DFT-HSE06 run on diamond-cubic Ge [Fd-3m], interstitial C, at the measured lattice, charge +1, spin 1/2, about C2v symmetry, nucleus: Ge with 4 Ge at 2.43 to 2.45 Å, 7.04 Å from the atom with the most spin, mean of 4 alike (remark: the isotropic part lacks core polarization) finished: a_iso(⁷³Ge) = -1.20 MHz, ⁷³Ge axial hyperfine parameter b (defined by A∥ = a + 2b) = -0.16 MHz
DFT-r2SCAN run on amorphous In-Ga oxide (In:Ga = 1:2), O atom (bonded to 3 Ga; 3.18 Å from the defect) at interstitial H (charge -1; as H on metal; nearest metals Ga at 1.5 Å, Ga at 2.5 Å, Ga at 3.0 Å, Ga at 3.1 Å and Ga at 3.3 Å) (remark: such values missed their lab check; a learned potential made the glass; usually not the lowest form at this charge) finished: ¹⁷O quadrupolar coupling constant C_Q = 5.61 MHz, ηQ = 0.53
rev-vdW-DF2 run on clean AlN(101̄0), ordered monolayer of the carboxylic acid C12H24O2 (R-COOH → RCOO* + H*, R = undecyl, H* on a surface anion), 2.59 molecules per nm², 2 per cell (remark: this kind of calculation missed its lab check; such tilts were far too large) finished: mean chain tilt from the substrate normal = 62.5 degrees
optB88-vdW//rev-vdW-DF2 run on reaction Ru(cymene)(chd)(g) + 43/3 O3(g) → Ru(s) + 16 CO2(g) + 11 H2O(g), chd: 1,3-cyclohexadiene, cymene: p-cymene (remark: this method missed its lab check, putting depositions too far uphill) finished: ΔEel for the reaction = -107.98 eV, ΔrG at 200 °C, pi = 1 bar for every gas = -115.36 eV, ΔrG at 300 °C, pi = 1 bar for every gas = -117.01 eV, ΔrG at 400 °C, pi = 1 bar for every gas = -118.64 eV